{"formula": "Be3Pd2Y", "sg": "No. 65", "xc": "r²SCAN", "volume [Å³/atom]": 13.7}
{"formula": "K2Li2TiSe4", "sg": "P2/c", "xc": "r²SCAN", "volume [Å³/atom]": 26.3}
{"formula": "HgPbO2", "sg": "No. 166", "xc": "optB86b-vdW", "computed band gap [eV]": 1.14}
{"formula": "KNbO2", "sg": "P-6m2", "xc": "rev-vdW-DF2", "volume [Å³/atom]": 12.6}
{"formula": "NbMo2N", "sg": "P4/nmm", "xc": "phonons alone in PBEsol, at 300 K", "mean free path of electrons at 300 K [nm]": 13.9}
{"formula": "CdInAsS", "sg": "R3m", "xc": "r2SCAN+rVV10", "volume [Å³/atom]": 26.6}
{"formula": "ZnRa2F6", "sg": "No. 225", "xc": "r²SCAN", "density [g/cm³]": 7.27, "energy above competing phases [meV/atom]": 43, "cohesive energy [eV/atom]": 4.64}
{"formula": "LuAu2", "sg": "I4/mmm", "xc": "r²SCAN", "logarithmic mean energy of the phonons that couple in r2SCAN [meV]": 9.4, "product of λ and the phonons' mean square energy in r2SCAN [meV²]": 22}
{"formula": "chromium sesquioxide", "sg": "No. 167", "xc": "r2SCAN+U", "density-of-states mass of the electrons [mₑ]": 9.23, "electrons' least distance to the next band, among the states near their edge [eV]": 0.11, "electron mass in the lightest direction [mₑ]": 2.76, "electron mass in the heaviest direction [mₑ]": 3.08, "electrons' distance to the next band at their edge [eV]": 0.48, "density-of-states mass of the holes [mₑ]": 18.13}
{"formula": "TlScS2O8", "sg": "No. 164", "xc": "r2SCAN with spin-orbit coupling", "spin splitting at the valence edge in r2SCAN [meV]": 0.000, "Rashba coefficient of the valence edge in r2SCAN [eV Å]": 0.00, "spin splitting at the conduction edge in r2SCAN [meV]": 0.000, "Rashba coefficient of the conduction edge in r2SCAN [eV Å]": 0.00, "valley splitting of the valence edge in r2SCAN [meV]": 0.000}
{"formula": "OsV2Si", "sg": "No. 216", "xc": "r²SCAN", "formation energy [eV/atom]": -0.49}
{"formula": "titanium oxide sulfate", "sg": "No. 9", "xc": "r²SCAN", "static dielectric constant": 11.5}
{"formula": "TiGeO4", "sg": "P2/c", "xc": "PBEsol", "density [g/cm³]": 5.26}
{"formula": "Bi2OS2", "sg": "No. 129", "xc": "r2SCAN+D4", "density [g/cm³]": 7.60, "energy above competing phases [meV/atom]": -7}
{"formula": "SnZnLa2O6", "sg": "No. 148", "xc": "DD-r2SCANH with spin-orbit coupling", "computed band gap [eV]": 5.73}
{"formula": "BiB3SeS5", "sg": "P21/c", "xc": "r2SCAN+rVV10", "net magnetic moment [μB/atom]": 0.00}